We ran PBEsol on hexagonal Ir3Co2Ti3 (P-62m) (-3.6% uniaxial strain along [0001]) and found that its DOS near E_F (about ±0.2 eV) is 0.986 states/eV per atom, its strain energy per atom is 14.60 meV per atom and its σ_uniaxial (tensile > 0) is -9.726 GPa. When tetragonal GaLi2LuS4 (I-4) is calculated with HSE06, the calculated bandgap is 4.21 eV. When hexagonal RbCl (rubidium chloride) (P63/mmc) is calculated with PBEsol, the Γ-point frequency of the computational cell's topmost phonon branch is 145.5 1/cm. When orthorhombic TiZr2NbN4 (Pmm2) is calculated with PBEsol, the mean atomic volume is 10.9 Å³/atom.